First-principles data

With HSE06, we obtain for C16H14BN6Tl (space group P21) a calculated least direct gap of 4.03 eV, a calculated band gap with spin-orbit coupling of 3.97 eV and a calculated least direct gap with spin-orbit coupling of 3.99 eV.